Computed values

AgPd2Pt [R-3m] was studied in DFT-r2SCAN, where its average QTAIM charge of Pd equals -0.01 e, its average QTAIM charge of Pt equals -0.10 e and its average QTAIM charge of Ag equals 0.11 e.

AuIrTi [C2/m] was studied in DFT-r2SCAN, where its R(450 nm) equals 50 %, its R(550 nm) equals 54 %, its R(633 nm) equals 56 % and its R(650 nm) equals 56 %.